LAK on r²SCAN+rVV10 geometries predicts that 2H-MoSe2 (P63/mmc) with Sb on 2.08% of the Se sites (6.7×10²⁰ cm⁻³) (bulk layered crystal, periodic array of neutral dopants, at the undoped r2SCAN+rVV10 lattice, no spin-orbit coupling) (remark: not checked against measurements) has a Fermi level below the valence band edge (undoped host with as many holes in rigid bands) of 0.292 eV and a density of states at the Fermi level (undoped host with as many holes in rigid bands) of 3.9e+21 per eV per cm³.
HSE06 on r²SCAN geometries gives P-site-doped GaP (F-43m) with 7.7×10²⁰ Si atoms per cm³ (3.12% of that sublattice) (periodic array of neutral dopants, at the undoped r2SCAN lattice, no spin-orbit coupling) (remark: not checked against measurements) a Fermi level below the valence band edge of 0.200 eV and a Fermi level below the conduction band edge of 2.310 eV.
LAK on r²SCAN geometries predicts that Ga-site-doped GaP (F-43m) with 3.9×10²⁰ Be atoms per cm³ (1.56% of that sublattice) (periodic array of neutral dopants, at the undoped r2SCAN lattice, no spin-orbit coupling) (remark: not checked against measurements) has a Fermi level below the valence band edge (undoped host with as many holes in jellium) of 0.131 eV.
HSE06 on r²SCAN+rVV10 geometries predicts that Mo-site-doped 2H-MoTe₂ (P63/mmc) with an atomic ratio Ta/(Mo + Ta) of 4.17% (5.4×10²⁰ cm⁻³) (bulk layered crystal, periodic array of neutral dopants, at the undoped r2SCAN+rVV10 lattice, no spin-orbit coupling) (remark: not checked against measurements; the sampled k-points may miss some valleys) has a Fermi level below the valence band edge of 0.122 eV and a Fermi level below the conduction band edge of 1.264 eV.
TASK on r²SCAN geometries predicts that InAlP2 (P-4m2) with Cd on 6.25% of the Al sites (6.8×10²⁰ cm⁻³) (ordered alloy, periodic array of neutral dopants, at the undoped r2SCAN lattice, no spin-orbit coupling) (remark: not checked against measurements) has a Fermi level below the valence band edge (undoped host with as many holes in rigid bands) of 0.220 eV and a density of states at the Fermi level (undoped host with as many holes in rigid bands) of 6.5e+21 per eV per cm³.
TASK on r²SCAN geometries gives Mg-substituted Ge (Fd-3m, dopant site fraction 3.12%, dopant density 1.4×10²¹ cm⁻³) (periodic array of neutral dopants, at the undoped r2SCAN lattice, no spin-orbit coupling, conduction band edge taken at L) (remark: not checked against measurements) a Fermi level below the valence band edge (undoped host with as many holes in jellium) of 0.791 eV.
HSE06 on r²SCAN geometries predicts that B-substituted 3C-SiC (F-43m, 1.56% of the Si sublattice, dopant concentration 7.6×10²⁰ cm⁻³) (periodic array of neutral dopants, at the undoped r2SCAN lattice, no spin-orbit coupling) (remark: not checked against measurements) has a Fermi level below the valence band edge (undoped host with as many holes in rigid bands) of 0.099 eV and a density of states at the Fermi level (undoped host with as many holes in rigid bands) of 1e+22 per eV per cm³.
LAK on r²SCAN geometries predicts that crystalline GaAlAs₂ (P-4m2) with 6.8×10²⁰ cm⁻³ of Mg impurities at 6.25% Ga-site occupancy (ordered alloy, periodic array of neutral dopants, at the undoped r2SCAN lattice, no spin-orbit coupling) (remark: not checked against measurements) has a Fermi level below the valence band edge (undoped host with as many holes in jellium) of 0.185 eV.
LAK on r²SCAN geometries predicts that ZnTe:As (F-43m, [As] = 1.1×10²¹ cm⁻³, 6.25% of the Te sublattice) (periodic array of neutral dopants, at the undoped r2SCAN+rVV10 lattice, no spin-orbit coupling) (remark: not checked against measurements) has a Fermi level below the valence band edge (undoped host with as many holes in rigid bands) of 0.252 eV and a density of states at the Fermi level (undoped host with as many holes in rigid bands) of 7e+21 per eV per cm³.
HSE06 on r²SCAN geometries gives InSb (F-43m) with Mg on 6.25% of the In sites (9.0×10²⁰ cm⁻³) (periodic array of neutral dopants, at the undoped r2SCAN+rVV10 lattice, no spin-orbit coupling) (remark: not checked against measurements) a Fermi level below the valence band edge (undoped host with as many holes in rigid bands) of 0.313 eV and a density of states at the Fermi level (undoped host with as many holes in rigid bands) of 4.7e+21 per eV per cm³.
LAK on r²SCAN geometries gives InAs (F-43m) with Hg on 3.12% of the In sites (5.6×10²⁰ cm⁻³) (periodic array of neutral dopants, at the undoped r2SCAN+rVV10 lattice, no spin-orbit coupling) (remark: not checked against measurements) a Fermi level below the valence band edge (undoped host with as many holes in rigid bands) of 0.176 eV and a density of states at the Fermi level (undoped host with as many holes in rigid bands) of 4.9e+21 per eV per cm³.
r²SCAN gives crystalline GaAlAs₂ (P-4m2) with 6.8×10²⁰ cm⁻³ of Cd impurities at 6.25% Al-site occupancy (ordered alloy, periodic array of neutral dopants, at the undoped r2SCAN lattice, no spin-orbit coupling) (remark: not checked against measurements) a Fermi level below the valence band edge (undoped host with as many holes in rigid bands) of 0.186 eV and a density of states at the Fermi level (undoped host with as many holes in rigid bands) of 5.9e+21 per eV per cm³.